{"compound": "TaCl₂(NH₂) + Cl⁻ channel of DEA to gaseous TaCl₃(NH₂)", "method": "r²SCAN-D4//ωB97X-D3(BJ)", "remark": "not checked against measurements; a ground state's spin is unsure", "thermochemical threshold E_th(0 K) [eV]": 0.94}
{"compound": "the gas-phase dissociative electron attachment e⁻ + La(OH)2 → La(OH) + OH⁻", "method": "B2GP-PLYP-D3(BJ)//ωB97X-D3(BJ)", "remark": "not checked against measurements", "thermochemical threshold E_th(0 K) [eV]": 3.43}
{"compound": "the gas-phase dissociative ionization e⁻ + ZrI → Zr⁺ + I + 2 e⁻", "method": "PBE0-D3(BJ)//ωB97X-D3(BJ)", "remark": "not checked against measurements; includes a large, rough spin-orbit shift; a ground state's spin is unsure; an atom's spin-orbit lowering may be too small", "thermochemical threshold E_th(0 K) [eV]": 9.95}
{"compound": "Pt(CO) + Br⁻ channel of DEA to gaseous PtBr(CO)", "method": "CCSD(T)//ωB97X-D3(BJ)", "remark": "not checked against measurements; includes a large, rough spin-orbit shift", "thermochemical threshold E_th(0 K) [eV]": -0.78}
{"compound": "electron-impact ion-pair formation from gas-phase CHCl₂I giving CHClI⁺ and Cl⁻", "method": "PBE0-D3(BJ)//ωB97X-D3(BJ)", "remark": "not checked against measurements", "thermochemical threshold E_th(0 K) [eV]": 7.59}
{"compound": "the gas-phase dissociative electron attachment e⁻ + MoSCl2 → MoSCl + Cl⁻", "method": "CCSD(T)//ωB97X-D3(BJ)", "remark": "not checked against measurements; some of this molecule's thresholds have a large triples correction", "thermochemical threshold E_th(0 K) [eV]": 0.57}
{"compound": "gas-phase dissociative ionization e⁻ + AuMe(PH3) → Au(PH3)⁺ + CH3 + 2 e⁻", "method": "CCSD(T)//ωB97X-D3(BJ)", "remark": "not checked against measurements", "thermochemical threshold E_th(0 K) [eV]": 9.77}
{"compound": "gas-phase dissociative ionization e⁻ + Hf(NH2)(NMe2)2 → Hf(NH2)(NMe2) + NMe2⁺ + 2 e⁻", "method": "B2GP-PLYP-D3(BJ)//ωB97X-D3(BJ)", "remark": "not checked against measurements; a ground state's spin is unsure; the ion is taken intact, though it has a lower isomer", "thermochemical threshold E_th(0 K) [eV]": 12.63}
{"compound": "gas-phase ion-pair formation e⁻ + nPr → C2H5⁺ + CH2⁻ + e⁻", "system": "parent molecule: propyl radical", "method": "PBE0-D3(BJ)//ωB97X-D3(BJ)", "remark": "not checked against measurements", "thermochemical threshold E_th(0 K) [eV]": 11.77}
{"compound": "GeI + F⁻ channel of DEA to gaseous GeFI", "method": "r²SCAN-D4//ωB97X-D3(BJ)", "remark": "not checked against measurements", "thermochemical threshold E_th(0 K) [eV]": 1.99}
{"compound": "gas-phase dissociative electron attachment e⁻ + MoCl3(OiPr) → MoCl3⁻ + OiPr", "method": "PBE0-D3(BJ)//ωB97X-D3(BJ)", "remark": "not checked against measurements", "thermochemical threshold E_th(0 K) [eV]": 0.94}
{"compound": "the gas-phase ion-pair formation e⁻ + WO2S → WO2⁺ + S⁻ + e⁻", "method": "ωB97M-V//ωB97X-D3(BJ)", "remark": "not checked against measurements", "thermochemical threshold E_th(0 K) [eV]": 11.01}
{"compound": "the gas-phase dissociative ionization e⁻ + CF3CH2CH3 → CF3⁺ + C2H5 + 2 e⁻", "system": "parent molecule: 1,1,1-trifluoropropane", "method": "ωB97M-V//ωB97X-D3(BJ)", "thermochemical threshold E_th(0 K) [eV]": 13.28}
{"compound": "the gas-phase dissociative electron attachment e⁻ + ZnH(CF3) → ZnH⁻ + CF3", "method": "ωB97M-V//ωB97X-D3(BJ)", "remark": "not checked against measurements", "thermochemical threshold E_th(0 K) [eV]": 2.39}
{"compound": "gas-phase dissociative ionization e⁻ + MeNHNH2 → CH3NNH2 + H⁺ + 2 e⁻", "system": "parent molecule: methylhydrazine", "method": "CCSD(T)//ωB97X-D3(BJ)", "thermochemical threshold E_th(0 K) [eV]": 16.94}
{"compound": "gas-phase dissociative ionization e⁻ + PEt → P + C2H5⁺ + 2 e⁻", "method": "B2GP-PLYP-D3(BJ)//ωB97X-D3(BJ)", "remark": "not checked against measurements", "thermochemical threshold E_th(0 K) [eV]": 10.62}
{"compound": "gas-phase dissociative ionization e⁻ + GaBr3(NHMe2) → GaBr2(NHMe2) + Br⁺ + 2 e⁻", "method": "ωB97M-V//ωB97X-D3(BJ)", "remark": "not checked against measurements", "thermochemical threshold E_th(0 K) [eV]": 15.52}
{"compound": "gas-phase dissociative ionization e⁻ + AlMeEt → AlMe⁺ + C2H5 + 2 e⁻", "method": "CCSD(T)//ωB97X-D3(BJ)", "remark": "not checked against measurements", "thermochemical threshold E_th(0 K) [eV]": 9.44}
{"compound": "gas-phase ion-pair formation e⁻ + SiF3(SMe) → SiF3⁻ + SMe⁺ + e⁻", "method": "CCSD(T)//ωB97X-D3(BJ)", "remark": "not checked against measurements", "thermochemical threshold E_th(0 K) [eV]": 10.86}
{"compound": "gas-phase dissociative ionization e⁻ + n-C3F7I → CF3CF2CFI + F⁺ + 2 e⁻", "system": "parent molecule: heptafluoro-1-iodopropane", "method": "r²SCAN-D4//ωB97X-D3(BJ)", "thermochemical threshold E_th(0 K) [eV]": 22.21}
{"compound": "the gas-phase dissociative ionization e⁻ + RhCp(NMe3) → Rh(NMe3)⁺ + Cp + 2 e⁻", "method": "ωB97M-V//ωB97X-D3(BJ)", "remark": "not checked against measurements; a ground state's spin is unsure", "thermochemical threshold E_th(0 K) [eV]": 9.01}
{"compound": "gas-phase dissociative electron attachment e⁻ + WCl5(NEtMe) → WCl5⁻ + NEtMe", "method": "ωB97M-V//ωB97X-D3(BJ)", "remark": "not checked against measurements; far from the other functionals", "thermochemical threshold E_th(0 K) [eV]": -1.65}
{"compound": "the gas-phase dissociative ionization e⁻ + TaCl2I → TaCl2 + I⁺ + 2 e⁻", "method": "ωB97M-V//ωB97X-D3(BJ)", "remark": "not checked against measurements; includes a large, rough spin-orbit shift; a ground state's spin is unsure", "thermochemical threshold E_th(0 K) [eV]": 13.60}
{"compound": "gas-phase dissociative electron attachment e⁻ + SeMe(NHMe) → SeMe + NHMe⁻", "method": "ωB97M-V//ωB97X-D3(BJ)", "remark": "not checked against measurements", "thermochemical threshold E_th(0 K) [eV]": 1.79}
{"compound": "gas-phase dissociative electron attachment e⁻ + Si(nPr)(OMe)3 → Si(nPr)(OMe)2 + OCH3⁻", "method": "ωB97M-V//ωB97X-D3(BJ)", "remark": "not checked against measurements", "thermochemical threshold E_th(0 K) [eV]": 3.80}
{"compound": "Ge(NH₂) + H⁻ channel of DEA to gaseous GeH(NH₂)", "method": "B2GP-PLYP-D3(BJ)//ωB97X-D3(BJ)", "remark": "not checked against measurements", "thermochemical threshold E_th(0 K) [eV]": 2.34}
{"compound": "gas-phase dissociative electron attachment e⁻ + Hdmpd → (CH3)2CCHCCH2⁻ + CH3", "system": "parent molecule: 2,4-dimethyl-1,3-pentadiene", "method": "r²SCAN-D4//ωB97X-D3(BJ)", "remark": "not checked against measurements", "thermochemical threshold E_th(0 K) [eV]": 2.86}
{"compound": "gas-phase dissociative ionization e⁻ + Zn(OH)(acac) → Zn(acac)⁺ + OH + 2 e⁻", "system": "acac: acetylacetonato", "method": "PBE0-D3(BJ)//ωB97X-D3(BJ)", "remark": "not checked against measurements", "thermochemical threshold E_th(0 K) [eV]": 10.88}
{"compound": "the gas-phase dissociative electron attachment e⁻ + GeF4(OH2) → GeF3(OH2) + F⁻", "method": "ωB97M-V//ωB97X-D3(BJ)", "remark": "not checked against measurements", "thermochemical threshold E_th(0 K) [eV]": 1.80}
{"compound": "dissociative electron capture by gaseous C₂N₂ to give NCC⁻ and atomic nitrogen", "system": "parent molecule: cyanogen", "method": "CCSD(T)//ωB97X-D3(BJ)", "remark": "not checked against measurements", "thermochemical threshold E_th(0 K) [eV]": 5.83}
{"compound": "gas-phase dissociative ionization e⁻ + ZrCp2Me2 → ZrCpMe2⁺ + Cp + 2 e⁻", "method": "r²SCAN-D4//ωB97X-D3(BJ)", "remark": "not checked against measurements", "thermochemical threshold E_th(0 K) [eV]": 9.99}
{"compound": "PtCl₃ + Cl⁻ channel of DEA to gaseous PtCl₄", "method": "PBE0-D3(BJ)//ωB97X-D3(BJ)", "remark": "not checked against measurements", "thermochemical threshold E_th(0 K) [eV]": -1.57}